DFT results

According to HSE06, interstitial H in TlCuThSe3 (Cmcm) has a (1+/1-) defect level above the top of the valence band of 0.97 eV and a (1+/1-) defect level below the bottom of the conduction band of 1.29 eV. According to r2SCAN, the Fe–Mo antisite pair in tetragonal molybdenum iron boride (Mo2FeB2) (#127) (charge: 0) has a formation energy of a close antisite pair of 1.57 eV.